Simulation summary

r2SCAN+rVV10 gives a neutral francium vacancy (8-fold site) in Fr₂AsP₂ in Fmmm, No. 69 (30-atom cell, from the pure elements) (remark: doubtful: it includes the strain energy of another functional's geometry) an energy of formation of 2.10 eV.
AM05 gives a neutral carbon interstitial defect in FeGe₂ in P4₂/mnm, No. 136 (24-atom cell, Ge-rich) (remark: doubtful: it includes the strain energy of another functional's geometry) an energy of formation of 2.94 eV.
DFT-r2SCAN gives a neutral Rh vacancy (next to 3 Ga, 4 La and 3 Rh) in La3Rh4Ga2 in C2/m (27-atom cell, from the pure elements) an energy of formation of 1.27 eV.
r2SCAN+SOC gives neutral antisite zinc on the platinum sublattice in RhPt₂Zn in Cmmm, No. 65 (32-atom cell, from the pure elements) (remark: doubtful: it includes the strain energy of another functional's geometry) an energy of formation of -0.14 eV.
r2SCAN+D3(BJ)+SOC gives a neutral rhodium vacancy (next to 6 Rh and 8 Sc) in Sc₄Rh₅In in P4/mmm, No. 123 (40-atom cell, from the pure elements) (remark: doubtful: it includes the strain energy of another functional's geometry) an energy of formation of 2.91 eV.
DFT-PBEsol gives a neutral Y-on-Mg antisite in CaMgY2 in P4mm (32-atom cell, from the pure elements) an energy of formation of 0.63 eV.
DFT-PBEsol gives a neutral nickel vacancy in VFe₂Ni in P4/mmm, No. 123 (32-atom cell, from the pure elements) (remark: doubtful) an energy of formation of 2.50 eV.
DFT-HSE06 predicts that a neutral O vacancy in CaY2AlO in P4/mmm (30-atom cell, from the pure elements) (remark: doubtful: it includes the strain energy of another functional's geometry) has an energy of formation of 6.91 eV.
SevenNet-l3i5 (machine-learned potential) predicts that neutral antisite zinc on the indium sublattice in ZnIn₂ in Fm3̄m, No. 225 (24-atom cell, Zn-rich) has an energy of formation of 0.24 eV.
MS0 predicts that a neutral palladium vacancy (next to 12 Pd) in Pd₄Ag in R3̄m, No. 166 (35-atom cell, Pd-rich) (remark: doubtful: it includes the strain energy of another functional's geometry) has an energy of formation of 1.31 eV.
DFT-PBEsol predicts that a neutral aluminum vacancy (site 4 of 4) in InGaAl₄Sb₆ in P1, No. 1 (24-atom cell, from the pure elements) (remark: doubtful) has an energy of formation of 2.22 eV.
DFT-PBEsol gives a neutral cadmium vacancy (next to 2 Cl and 4 O) in Cd₅B₃O₉Cl in Cm, No. 8 (36-atom cell, from the pure elements) an energy of formation of 4.37 eV.
DFT-r2SCAN predicts that a neutral niobium vacancy (site 3 of 3) in TaNb₃N₄ in Amm2, No. 38 (24-atom cell, from the pure elements) has an energy of formation of 3.69 eV.
MACE-MPA-0 (machine-learned potential) gives neutral antisite arsenic on the indium sublattice (site 2 of 6) in In₃AlN₂As₂ in Pm, No. 6 (32-atom cell, from the pure elements) an energy of formation of 0.67 eV.
DFT-r2SCAN predicts that a neutral hydrogen interstitial defect in HfPdCu in P4/nmm, No. 129 (24-atom cell, from the pure elements) has an energy of formation of 0.31 eV.
DFT-PBEsol gives a neutral arsenic vacancy in In₇P₂As₂Sb₃ in I4̄m2, No. 119 (28-atom cell, from the pure elements) an energy of formation of 1.77 eV.
SevenNet-l3i5 (machine-learned potential) predicts that a neutral gallium self-interstitial in ScZnGa₅ in P4/mmm, No. 123 (28-atom cell, from the pure elements) has an energy of formation of 0.34 eV.
DFT-HSE06 gives a neutral tin vacancy (site 2 of 3) in Ba₂AgZn₃Sn₄ in P4̄m2, No. 115 (30-atom cell, from the pure elements) (remark: doubtful: it includes the strain energy of another functional's geometry) an energy of formation of 0.65 eV.
r2SCAN+SOC gives a neutral platinum vacancy in MgZr₂Pt₂ in P4/mbm, No. 127 (30-atom cell, from the pure elements) (remark: doubtful: it includes the strain energy of another functional's geometry) an energy of formation of 2.90 eV.
SevenNet-0 (machine-learned potential) predicts that a neutral Au vacancy (site 2 of 2) in YPtAu2 in I-4m2 (36-atom cell, from the pure elements) has an energy of formation of 0.52 eV.
DFT-PBEsol predicts that a neutral titanium vacancy in Ti₂GeN in R3̄m, No. 166 (28-atom cell, from the pure elements) has an energy of formation of 2.34 eV.
PET-MAD-S 1.6 (machine-learned potential) gives a neutral hydrogen interstitial defect in GaAlBi₂ in R3m, No. 160 (28-atom cell, from the pure elements) an energy of formation of 0.91 eV.
rev-vdW-DF2 gives a neutral Pt interstitial in Ba2CaPt7B2 in C2/m (36-atom cell, from the pure elements) (remark: doubtful: it includes the strain energy of another functional's geometry) an energy of formation of 4.17 eV.
DFT-HSE06 predicts that a neutral Rb vacancy in RbH in Pm-3m (32-atom cell, Rb-rich) (remark: doubtful: it includes the strain energy of another functional's geometry) has an energy of formation of 2.39 eV.
DFT-HSE06 predicts that a neutral sulfur vacancy (next to 1 Mg and 3 Zn) in MgZn₂S₃ in P31m, No. 157 (36-atom cell, from the pure elements) (remark: doubtful: it includes the strain energy of another functional's geometry) has an energy of formation of 4.03 eV.
DFT-r2SCAN predicts that a neutral C interstitial in Ca2RhPt3 in R-3m (24-atom cell, from the pure elements) has an energy of formation of 2.43 eV.
PET-OMat-S (machine-learned potential) gives neutral antisite silver on the palladium sublattice in LaPd₄Ag₂ in I4/mmm, No. 139 (28-atom cell, from the pure elements) an energy of formation of 0.30 eV.
DFT-PBEsol predicts that a neutral Si vacancy in SrPd4Si in Pmma (24-atom cell, from the pure elements) has an energy of formation of 2.87 eV.
DFT-PBEsol predicts that neutral antisite titanium on the cobalt sublattice (next to 8 Co and 4 Ti) in TiMoCo₆ in P4/mmm, No. 123 (32-atom cell, from the pure elements) has an energy of formation of 0.27 eV.
DFT-HSE06 predicts that a neutral sodium vacancy in NaZnSO₄F in C2/c, No. 15 (32-atom cell, from the pure elements) (remark: doubtful: it includes the strain energy of another functional's geometry) has an energy of formation of 6.26 eV.
DFT-r2SCAN predicts that neutral antisite silicon on the germanium sublattice in Zn₂GeSiN₄ in I4̄2m, No. 121 (40-atom cell, from the pure elements) has an energy of formation of -2.22 eV.
DFT-HSE06 predicts that a neutral indium vacancy (site 3 of 5) in Ca₃MgIn₁₂ in P4/mmm, No. 123 (32-atom cell, from the pure elements) (remark: doubtful: it includes the strain energy of another functional's geometry) has an energy of formation of 0.56 eV.